DFT results

Within r2SCAN, interstitial F at the coincidence interface of tetragonal WSi₂(110) with N-terminated TiN(111) (most favourable interstitial site, a single solute atom per 0.71 nm², 4:9 in-plane cell ratio, misoriented by 0.2°, TiN strained 1.2%/0.4%) (remark: not checked against measurements; an idealized interface, with no sites tried inside the TiN) is found to have an interstitial segregation energy with respect to bulk WSi₂ (negative if segregation is exothermic) of -6.01 eV.